Calculated properties

1. Al₂GaScO₆ (space group Pna2₁): r²SCAN atomic volume 10.1 Å^3/atom
2. Sc3AsSe6 (space group C2/c): r2SCAN+rVV10 atomic volume 24.3 Å^3/atom
3. Si3B4 (space group Cmcm): r²SCAN atomic volume 11.9 Å^3/atom
4. MoGaO₂ (space group P-6m2): r²SCAN atomic volume 14.9 Å^3/atom